Computed values

According to r2SCAN-D4//ωB97X-D3(BJ), gaseous Cr(CO)4(NH3) (name: amminetetracarbonylchromium) (remark: not checked against measurements) has an EA (vertical) of 1.10 eV, an adiabatic electron affinity (AEA) of 1.40 eV and a VDE of the anion of 1.64 eV.

At the r2SCAN-D4//ωB97X-D3(BJ) level, gaseous Co(NH2)(chd) (name: amido(1,3-cyclohexadiene)cobalt) (remark: not checked against measurements; a ground state's spin is unsure; this method's vertical and adiabatic electronic energies are in an impossible order, so at least one is poor) shows an EA (vertical) of 0.34 eV and an adiabatic electron affinity (AEA) of 0.35 eV.

At the B2GP-PLYP-D3(BJ)//ωB97X-D3(BJ) level, gaseous Mo(C4H6) (name: (butadiene)molybdenum) (remark: not checked against measurements; a ground state's spin is unsure; this method's vertical and adiabatic electronic energies are in an impossible order, so at least one is poor) shows an EA (vertical) of 0.59 eV and an adiabatic electron affinity (AEA) of 0.45 eV.

According to CCSD(T)//ωB97X-D3(BJ), gaseous V(iPr)Cl3 (name: trichloro(isopropyl)vanadium) (remark: not checked against measurements) has an EA (vertical) of 2.61 eV and an adiabatic electron affinity (AEA) of 3.08 eV.